Calculated properties

HCOOH adsorbed on bare Ta(110), coverage 0.81 per nm², intact / rev-vdW-DF2 (remark: the same calculation in r2SCAN+rVV10 missed its lab check) / E_slab+ads − E_slab − E_ads,free -2.15 eV
CoCp(CO)2 adsorbed on chlorinated monoclinic HfO2(-111), with 2.3 terminal Cl and 6.9 bridging Cl per nm², coverage 0.76 per nm², intact / r2SCAN+rVV10 (remark: not checked against measurements) / E_slab+ads − E_slab − E_ads,free -0.57 eV
freestanding monolayer h-BN with adsorbed H2O, undissociated, 0.74 molecules/nm² / r2SCAN+rVV10 (remark: not checked against measurements) / E_slab+ads − E_slab − E_ads,free -0.15 eV
Hf(OEt)4 adsorbed on Si(100)-(2×1), with one OH and one H on each dimer, and every OH on the same side of the row, undissociated, 0.42 molecules/nm² / r2SCAN+rVV10 (remark: not checked against measurements; partly dissociated, with a bond stretched by over 18%; counts from the monomer, though the vapour can be largely dimers; a bond of the surface opens) / E_slab+ads − E_slab − E_ads,free -1.57 eV
disilazane adsorbed on bare Cu(111), undissociated, 1.14 molecules/nm² / r2SCAN+rVV10 (remark: this method missed its lab check) / E_slab+ads − E_slab − E_ads,free -1.24 eV
CH4 adsorbed at the bare (001) face of β-Mo2N, undissociated, 0.69 molecules/nm² / vdW-DF2 (remark: the same calculation in r2SCAN+rVV10 missed its lab check; the surface is metastable, as it has a lower form) / E_slab+ads − E_slab − E_ads,free -0.14 eV
MoO2I2 adsorbed on Mo(321) with an Al precoverage of 5.4 nm⁻², surface cell area 1.11 nm² / rev-vdW-DF2 (remark: this method missed its lab check on clean surfaces; it may split as it lands) / chemisorption or physisorption energy (negative if bound) -5.86 eV / E_ads − E_ads(clean surface), positive if weaker 1.21 eV
Mo((CH3)3CN)2(N(CH3)2)2 adsorbed on Si-terminated Mo3Si(110) / r2SCAN+rVV10//rev-vdW-DF2 (remark: the same calculation in rev-vdW-DF2 missed its lab check) / chemisorption or physisorption energy (negative if bound) -3.38 eV / ΔE_form (ref. Mo(s), CH4(g), NH3(g), H2(g)) 8.61 eV
N2 adsorbed on CO-precovered Ru(0001) with 7.9 CO per nm², surface cell area 1.02 nm² / r2SCAN+rVV10//rev-vdW-DF2 (remark: the same calculation in rev-vdW-DF2 missed its lab check on clean surfaces) / chemisorption or physisorption energy (negative if bound) -0.63 eV / E_ads − E_ads(clean surface), positive if weaker 0.21 eV
AlMe2Cl adsorbed on α-cristobalite SiO2(101) with 4.9 single silanols per nm², undissociated, 0.61 molecules/nm² / RPA@PBEsol//r2SCAN+rVV10 (remark: not checked against measurements; counts from the monomer, though the vapour can be largely dimers) / E_slab+ads − E_slab − E_ads,free -1.23 eV
adsorbed WCl5 on rutile TiO2(110) after chlorination to 2.6 terminal plus 2.6 bridging Cl per nm², undissociated, 0.87 molecules/nm² / HSE06-D3//r2SCAN+rVV10 (remark: not checked against measurements; the gap nearly closes, so it's sensitive to the cell and method; depends on the slab's thickness) / E_slab+ads − E_slab − E_ads,free -1.52 eV
CH3NH2(ads) on IrSi(011) (b < a < c setting) with outermost Si layer / optB88-vdW//rev-vdW-DF2 (remark: the same calculation in rev-vdW-DF2 missed its lab check) / chemisorption or physisorption energy (negative if bound) -1.53 eV / formation energy (gas-phase references: CH4, NH3, H2) -0.50 eV
HNMe2 adsorbed on Ge(100)-(2×1), with one H on each dimer atom, coverage 0.78 per nm², intact / ωB97M-V//r2SCAN+rVV10 (remark: not checked against measurements) / E_slab+ads − E_slab − E_ads,free -0.36 eV
CO2 adsorbed on bare Ni(111), coverage 1.20 per nm², intact / rev-vdW-DF2 (remark: the same calculation in r2SCAN+rVV10 missed its lab check) / E_slab+ads − E_slab − E_ads,free -0.02 eV
PH3 adsorbed on Al/Co-terminated CoAl(110) / rev-vdW-DF2 (remark: this method missed its lab check) / chemisorption or physisorption energy (negative if bound) -1.68 eV
SiF3N(CH3)2 adsorbed on the silicon-terminated (021) face of the C49 polymorph of TiSi2 (a axis shortest, b axis longest) / rev-vdW-DF2 (remark: this method missed its lab check) / chemisorption or physisorption energy (negative if bound) -0.53 eV / formation energy with gas-phase CH4, NH3, SiH4, HF and H2 molecules as reference -3.10 eV
ZrCl4 adsorbate on hydroxylated rutile SnO2(110) with surface densities of 4.7 nm⁻² terminal OH and 4.7 nm⁻² bridging OH, undissociated, 0.78 molecules/nm² / HSE06-D3//r2SCAN+rVV10 (remark: not checked against measurements; depends on the slab's thickness) / E_slab+ads − E_slab − E_ads,free -2.08 eV
ZnEt2 adsorbed on amorphous Si3N4 with 4.3 NH2 and 4.3 NH per nm², undissociated, 0.43 molecules/nm² / ωB97M-V//r2SCAN+rVV10 (remark: not checked against measurements; one small patch, and a learned potential made the glass; the surface is metastable, as it has a lower form) / E_slab+ads − E_slab − E_ads,free -1.08 eV
SiH4 on clean In0.5Ga0.5As(110), undissociated, 0.69 molecules/nm² / RPA@PBEsol//r2SCAN+rVV10 (remark: not checked against measurements; the alloy is an ordered stand-in) / E_slab+ads − E_slab − E_ads,free -0.23 eV
CH4 adsorbate on bixbyite Y2O3(111) bearing 3.1 bridging F per nm² from fluorination, undissociated, 0.52 molecules/nm² / HSE06-D3//r2SCAN+rVV10 (remark: not checked against measurements) / E_slab+ads − E_slab − E_ads,free -0.34 eV
EtOH adsorbed on diamond(100)-(2×1), with one H on each dimer atom, undissociated, 0.99 molecules/nm² / rev-vdW-DF2//r2SCAN+rVV10 (remark: not checked against measurements) / E_slab+ads − E_slab − E_ads,free -0.24 eV
Cl(ads) on Rh(111) predosed with Zn to 11.9 atoms per nm², surface cell area 1.01 nm² / RPBE//rev-vdW-DF2 (remark: the same calculation in rev-vdW-DF2 missed its lab check on clean surfaces; the surface itself rearranges; the layer rearranges into a higher form than its reference, and a lower one may exist) / chemisorption or physisorption energy (negative if bound) -3.19 eV / E_ads − E_ads(clean surface), positive if weaker -0.24 eV
SiMe3(NHSiMe3) adsorbed on bare monoclinic ZrO2(-111), undissociated, 0.75 molecules/nm² / ωB97M-V//r2SCAN+rVV10 (remark: not checked against measurements; at best metastable, as a reacted form is lower in r2SCAN+rVV10) / E_slab+ads − E_slab − E_ads,free -1.54 eV
adsorbed Al(CH3CH(CH2)CH3)2F on the Al–Ni-terminated (110) surface of NiAl / RPBE//rev-vdW-DF2 (remark: the same calculation in rev-vdW-DF2 missed its lab check) / chemisorption or physisorption energy (negative if bound) -0.17 eV / ΔE_form (ref. Al(s), CH4(g), HF(g), H2(g)) 4.87 eV
Cl2/α-Al2O3(0001) (clean surface), undissociated, 0.73 molecules/nm² / HSE06-D3//r2SCAN+rVV10 (remark: not checked against measurements; at best metastable, as a reacted form is lower in r2SCAN+rVV10) / E_slab+ads − E_slab − E_ads,free -0.56 eV
NH3 adsorbed on GaAs(100)-(2×2), ending in As-S pairs, undissociated, 0.78 molecules/nm² / HSE06-D3//r2SCAN+rVV10 (remark: not checked against measurements) / E_slab+ads − E_slab − E_ads,free -0.52 eV
Zn(C2H5)F(ads) on W(110) / RPBE//rev-vdW-DF2 (remark: the same calculation in rev-vdW-DF2 missed its lab check; an adsorbate has partly split) / chemisorption or physisorption energy (negative if bound) -1.36 eV / ΔE_form (ref. Zn(s), CH4(g), HF(g), H2(g)) 0.30 eV
CH3CH(CH3)CH(CH3)CH3 adsorbed on Ru/Si-terminated CsCl-type RuSi(110) / r2SCAN+rVV10//rev-vdW-DF2 (remark: the same calculation in rev-vdW-DF2 missed its lab check) / chemisorption or physisorption energy (negative if bound) -0.71 eV / E_form using CH4 gas and H2 gas as references 2.88 eV
atomic O adsorbed on bare WC(0001), ending in W, surface coverage 1.14 /nm² / r2SCAN+rVV10 (remark: this method missed its lab check) / E_slab+ads − E_slab − E_ads,free -7.75 eV / adsorption energy using one-half the total energy of free O2 as the zero -4.91 eV
acetic acid adsorbed on a free monolayer of MoS2, undissociated, 0.72 molecules/nm² / RPA+rSE@PBEsol//r2SCAN+rVV10 (remark: not checked against measurements) / E_slab+ads − E_slab − E_ads,free -0.30 eV
SF6 adsorbed on TiN(111), with a full layer of NH in the places of the next N, coverage 1.08 per nm², intact / r2SCAN+rVV10 (remark: not checked against measurements; an idealized termination; at best metastable, as a reacted form is lower in r2SCAN+rVV10) / E_slab+ads − E_slab − E_ads,free -0.27 eV
Ir(MeCp)(cod) adsorbed on Ir(111) precovered with 0.6 (MeCp) per nm², 1.61 nm² cell, cod: 1,5-cyclooctadiene / rev-vdW-DF2 (remark: this method missed its lab check on clean surfaces) / chemisorption or physisorption energy (negative if bound) -1.16 eV